DFT results

Calculations on Ca6SO2Cl6 (space group P-31m) with HISS yield a calculated energy band gap of 5.83 eV.
With HISS, we obtain for Sc5Au4In (space group P4/mmm) a calculated energy band gap of 0.00 eV.
With rVV10, we obtain for a two-dimensional crystal of Cu2CrSe4 (space group I-42m) (3-layer stack) (remark: doubtful: the gap is so narrow that the bands may be crossed or inverted) a calculated energy band gap of 0.10 eV.
With HSEsol, we obtain for Cd3HgS3Se (space group Cm) a calculated energy band gap of 1.29 eV.